Computed values

* gaseous NI3, name: nitrogen triiodide: CCSD(T)//ωB97X-D3(BJ) first vertical ionization energy 8.72 eV
* gaseous SeHPh, name: hydrido(phenyl)selenium: CCSD(T)//ωB97X-D3(BJ) (remark: not checked against measurements) first vertical ionization energy 8.27 eV, adiabatic ionisation potential (AIP) 8.20 eV
* gaseous IrO3, name: iridium trioxide: PBE0-D3(BJ)//ωB97X-D3(BJ) (remark: not checked against measurements; the double hybrid and the other functionals disagree) first vertical ionization energy 10.91 eV, adiabatic ionisation potential (AIP) 10.69 eV, vertical detachment energy (VDE) of the anion 3.46 eV
* gaseous SnPhCl3, name: trichloro(phenyl)tin: r2SCAN-D4//ωB97X-D3(BJ) (remark: not checked against measurements) first vertical ionization energy 9.62 eV, adiabatic ionisation potential (AIP) 9.37 eV, VEA 0.47 eV, EA_ad 1.99 eV, vertical detachment energy (VDE) of the anion 3.25 eV
* gaseous AsS, name: arsenic monosulfide: r2SCAN-D4//ωB97X-D3(BJ) (remark: not checked against measurements) first vertical ionization energy 8.05 eV, adiabatic ionisation potential (AIP) 8.02 eV, VEA 1.56 eV, EA_ad 1.74 eV, vertical detachment energy (VDE) of the anion 1.82 eV
* gaseous La(iPr-fmd), name: (N,N'-diisopropylformamidinato)lanthanum: PBE0-D3(BJ)//ωB97X-D3(BJ) (remark: not checked against measurements; a ground state's spin is unsure) first vertical ionization energy 4.42 eV, IP_ad (cation rearranges during geometry optimization) 4.37 eV, VEA 0.38 eV, EA_ad 0.46 eV
* gaseous ZnCl(Me-amd), name: chloro(N,N'-dimethylacetamidinato)zinc: r2SCAN-D4//ωB97X-D3(BJ) (remark: not checked against measurements) first vertical ionization energy 7.83 eV, adiabatic ionisation potential (AIP) 7.63 eV, EA_ad 0.24 eV, vertical detachment energy (VDE) of the anion 1.41 eV
* gaseous SiClI3, name: chlorotriiodosilane: CCSD(T)//ωB97X-D3(BJ) first vertical ionization energy 9.49 eV
* gaseous Cu(acac)(OH2), name: (acetylacetonato)(aqua)copper: PBE0-D3(BJ)//ωB97X-D3(BJ) (remark: not checked against measurements; the double hybrid and the other functionals disagree) first vertical ionization energy 7.14 eV
* gaseous TaHCl, name: chlorohydridotantalum: B2GP-PLYP-D3(BJ)//ωB97X-D3(BJ) (remark: not checked against measurements; a ground state's spin is unsure) first vertical ionization energy 7.68 eV, adiabatic ionisation potential (AIP) 7.40 eV, EA_ad 1.39 eV, vertical detachment energy (VDE) of the anion 1.56 eV
* gaseous AsO(OH)2, name: dihydroxooxoarsenic: r2SCAN-D4//ωB97X-D3(BJ) (remark: not checked against measurements) first vertical ionization energy 10.25 eV, adiabatic ionisation potential (AIP) 9.10 eV, VEA 2.39 eV, EA_ad 3.12 eV, vertical detachment energy (VDE) of the anion 3.42 eV
* gaseous MgCp(NCO), name: (cyclopentadienyl)(isocyanato)magnesium: PBE0-D3(BJ)//ωB97X-D3(BJ) (remark: not checked against measurements) first vertical ionization energy 9.06 eV, adiabatic ionisation potential (AIP) 8.81 eV, EA_ad 0.47 eV, vertical detachment energy (VDE) of the anion 1.35 eV
* gaseous LaCl3, name: lanthanum trichloride: r2SCAN-D4//ωB97X-D3(BJ) first vertical ionization energy 10.38 eV
* gaseous SiF4(NH3), name: amminetetrafluorosilicon: CCSD(T)//ωB97X-D3(BJ) (remark: not checked against measurements) first vertical ionization energy 13.33 eV, adiabatic ionization energy (AIE) with the cation as a loose complex of fragments 10.05 eV
* gaseous SiMe(NEt2), name: (diethylamido)(methyl)silicon: PBE0-D3(BJ)//ωB97X-D3(BJ) (remark: not checked against measurements) first vertical ionization energy 7.69 eV, adiabatic ionisation potential (AIP) 7.20 eV
* gaseous Mn(O2CH), name: (formato)manganese: PBE0-D3(BJ)//ωB97X-D3(BJ) (remark: not checked against measurements) first vertical ionization energy 7.56 eV, adiabatic ionisation potential (AIP) 7.34 eV, VEA 0.65 eV, EA_ad 0.76 eV, vertical detachment energy (VDE) of the anion 1.09 eV
* gaseous BMe2I, name: iododimethylborane: B2GP-PLYP-D3(BJ)//ωB97X-D3(BJ) first vertical ionization energy 9.28 eV, adiabatic ionisation potential (AIP) 9.10 eV
* gaseous SiClBr2I, name: dibromochloroiodosilane: CCSD(T)//ωB97X-D3(BJ) first vertical ionization energy 10.03 eV, adiabatic ionisation potential (AIP) 9.78 eV
* gaseous ZnHCl, name: chlorohydridozinc: PBE0-D3(BJ)//ωB97X-D3(BJ) (remark: not checked against measurements) first vertical ionization energy 11.46 eV, adiabatic ionisation potential (AIP) 11.28 eV, EA_ad 0.32 eV, vertical detachment energy (VDE) of the anion 1.37 eV
* gaseous ZnEt(NH2), name: amido(ethyl)zinc: CCSD(T)//ωB97X-D3(BJ) (remark: not checked against measurements) first vertical ionization energy 8.92 eV, adiabatic ionisation potential (AIP) 8.65 eV
* gaseous IrCl, name: iridium monochloride: B2GP-PLYP-D3(BJ)//ωB97X-D3(BJ) (remark: not checked against measurements; not a one-electron transition, so may not be a spectrum's first strong band) first vertical ionization energy 9.12 eV
* gaseous InH2Me, name: dihydrido(methyl)indium: PBE0-D3(BJ)//ωB97X-D3(BJ) (remark: not checked against measurements) first vertical ionization energy 9.64 eV, adiabatic ionisation potential (AIP) 8.61 eV, VEA 0.16 eV, EA_ad 0.43 eV, vertical detachment energy (VDE) of the anion 1.06 eV
* gaseous C6F12O, name: perfluoro(2-methyl-3-pentanone): PBE0-D3(BJ)//ωB97X-D3(BJ) first vertical ionization energy 11.34 eV, adiabatic ionisation potential (AIP) 10.81 eV
* gaseous Si2H5(NiPr2), name: (diisopropylamino)disilane: B2GP-PLYP-D3(BJ)//ωB97X-D3(BJ) first vertical ionization energy 7.76 eV, adiabatic ionisation potential (AIP) 7.45 eV